Simulation summary

6-atom rhenium cluster on the (111) surface of copper (most stable configuration found, no reaction with the surface) was studied in RPBE (remark: the same calculation in r2SCAN+rVV10 missed its lab check; a larger cell may hold a lower, longer shape), where its average adatom–adatom binding energy per atom of the cluster, isolated-adatom reference (positive = attractive) equals 2.55 eV, its adatom detachment energy (one atom, final state an isolated adatom) equals 3.01 eV, its ΔE per atom relative to bulk metal equals 2.21 eV, its energy released per atom on forming the adsorbed cluster from free gas-phase atoms (positive if exothermic) equals 4.83 eV, its splitting energy into 4-atom + 2-atom adsorbed clusters equals 3.09 eV and its splitting energy into 3-atom + 3-atom adsorbed clusters equals 3.75 eV. a 2-atom Fe cluster on α-cristobalite SiO2(101) with 2.4 OSiMe3 and 2.4 OH per nm² (lowest form found, unreacted with the surface) was studied in rev-vdW-DF2 (remark: the same calculation in r2SCAN+rVV10 missed its lab check; may include a change of the surface itself; an atom lies within the surface; rests on an intact structure that is metastable against reacting with the surface; the flat form isn't level), where its average adatom–adatom binding energy per atom of the cluster, isolated-adatom reference (positive = attractive) equals 1.14 eV, its adatom detachment energy (one atom, final state an isolated adatom) equals 2.28 eV, its ΔE per atom relative to bulk metal equals 3.33 eV and its energy released per atom on forming the adsorbed cluster from free gas-phase atoms (positive if exothermic) equals 1.71 eV. Rh_2 supported on Ge(100)(2×1)-H, two H per dimer (one on each dimer atom) (most stable structure found, including reactions with the surface) was studied in rev-vdW-DF2 (remark: the same calculation in r2SCAN+rVV10 missed its lab check; an atom lies within the surface; the lowest form lies wholly beneath the top layer; it reacts with the surface, and a lower structure may well be missing), where its average adatom–adatom binding energy per atom of the cluster, isolated-adatom reference (positive = attractive) equals 0.88 eV and its ΔE per atom relative to bulk metal equals 0.63 eV. Within RPBE, supported Al_6 on the bare CoSi2(111) surface terminated by the Si-Co-Si trilayer (most stable configuration found, no reaction with the surface) (remark: the same calculation in r2SCAN+rVV10 missed its lab check; a larger cell may hold a lower, longer shape) is found to have an average adatom–adatom binding energy per atom of the cluster, isolated-adatom reference (positive = attractive) of -0.43 eV, an adatom detachment energy (one atom, final state an isolated adatom) of -0.28 eV, a ΔE per atom relative to bulk metal of -0.23 eV, an energy released per atom on forming the adsorbed cluster from free gas-phase atoms (positive if exothermic) of 3.38 eV, a splitting energy into 4-atom + 2-atom adsorbed clusters of -0.24 eV and a splitting energy into 3-atom + 3-atom adsorbed clusters of -0.04 eV. a 2-atom Sn cluster on bare wurtzite ZnO(10-10) (lowest form found, unreacted with the surface) was studied in DFT (PBEsol) (remark: the same calculation in r2SCAN+rVV10 missed its lab check; rests on an intact structure that is metastable against reacting with the surface), where its average adatom–adatom binding energy per atom of the cluster, isolated-adatom reference (positive = attractive) equals 0.46 eV and its adatom detachment energy (one atom, final state an isolated adatom) equals 0.91 eV. Within DFT (PBEsol), 6-atom magnesium cluster on the (111) surface of iridium (most stable configuration found, no reaction with the surface) (remark: the same calculation in r2SCAN+rVV10 missed its lab check) is found to have an average adatom–adatom binding energy per atom of the cluster, isolated-adatom reference (positive = attractive) of -0.16 eV, an adatom detachment energy (one atom, final state an isolated adatom) of -0.23 eV, a ΔE per atom relative to bulk metal of -0.94 eV, an energy released per atom on forming the adsorbed cluster from free gas-phase atoms (positive if exothermic) of 2.65 eV, a splitting energy into 4-atom + 2-atom adsorbed clusters of -0.20 eV and a splitting energy into 3-atom + 3-atom adsorbed clusters of -0.39 eV. Within rev-vdW-DF2, a 5-atom Mg cluster on hydroxylated monoclinic HfO2(-111), with 2.3 terminal OH and 2.3 bridging OH per nm² (lowest form found, unreacted with the surface) (remark: the same calculation in r2SCAN+rVV10 missed its lab check) is found to have an average adatom–adatom binding energy per atom of the cluster, isolated-adatom reference (positive = attractive) of 0.26 eV, a ΔE per atom relative to bulk metal of 0.54 eV, an energy released per atom on forming the adsorbed cluster from free gas-phase atoms (positive if exothermic) of 0.83 eV and a splitting energy into 3-atom + 2-atom adsorbed clusters of 0.33 eV. Within rev-vdW-DF2, a 3-atom manganese nucleus on the clean GaN(10-10) surface (most stable configuration found, no reaction with the surface) (remark: the same calculation in r2SCAN+rVV10 missed its lab check; the intact adatom is only metastable) is found to have an average adatom–adatom binding energy per atom of the cluster, isolated-adatom reference (positive = attractive) of 0.18 eV and an adatom detachment energy (one atom, final state an isolated adatom) of 0.15 eV.